DFT results

crystal & symmetry & system & method & remark & result \\
\hline
TiNbMo$_{2}$ & No. 44 & (001) biaxial strain, ε = -2.25% & GGA-PBE & - & density of states within about 0.2 eV of the Fermi level 0.772 states/eV per atom; energy relative to the unstrained cell 16.06 meV/atom; mean in-plane stress, positive in tension -7.553 GPa \\
Ta2S5 & I4/mmm & at 3 GPa & LDA & - & density of states within about 0.2 eV of the Fermi level 0.413 states/eV per atom \\
In2Ga2AsP3 & Imm2 & at 0.5 GPa & r²SCAN & - & density of states within about 0.2 eV of the Fermi level 0.319 states/eV per atom \\
Be$_{5}$Pd & No. 216 & (110) biaxial strain, ε = +0.5% & GGA-PBE & - & density of states within about 0.2 eV of the Fermi level 0.153 states/eV per atom; energy relative to the unstrained cell 0.493 meV/atom; mean in-plane stress, positive in tension 1.752 GPa \\
Cs2CuAlI6 & Fm-3m & - & r2SCAN+SOC & doubtful & density of states within about 0.2 eV of the Fermi level 0.071 states/eV per atom \\
TaGe$_{2}$ & No. 180 & -1.5% uniaxial deformation along [0001] & GGA-PBEsol & - & density of states within about 0.2 eV of the Fermi level 0.368 states/eV per atom; uniaxial stress, positive in tension -6.444 GPa \\
MoGeSi & No. 107 & - & GGA-PBEsol & - & density of states within about 0.2 eV of the Fermi level 0.141 states/eV per atom \\
Sn$_{2}$Pd & No. 139 & - & GGA-PBEsol & - & density of states within about 0.2 eV of the Fermi level 0.500 states/eV per atom; mean Fermi velocity 8.400 10⁵ m/s \\
Hf$_{2}$Mo$_{2}$CN & No. 65 & (010) biaxial strain, ε = +3% & r²SCAN & - & density of states within about 0.2 eV of the Fermi level 0.622 states/eV per atom \\
HfC$_{2}$ & No. 191 & cell parameters taken from HfB$_{2}$ & LDA & - & density of states within about 0.2 eV of the Fermi level 0.286 states/eV per atom; mean Fermi velocity 8.358 10⁵ m/s \\
TaW & Cmme & +0.5% biaxial strain in the (100) plane & GGA-PBEsol & - & density of states within about 0.2 eV of the Fermi level 0.708 states/eV per atom; mean Fermi velocity 5.878 10⁵ m/s; energy relative to the unstrained cell 0.889 meV/atom; mean in-plane stress, positive in tension 1.868 GPa \\
4H-Ag & P63/mmc & +2.4% biaxial strain in the (0001) plane, other dimensions held & GGA-PBEsol & - & density of states within about 0.2 eV of the Fermi level 0.280 states/eV per atom; mean Fermi velocity 13.32 10⁵ m/s; mean in-plane stress, positive in tension 5.532 GPa \\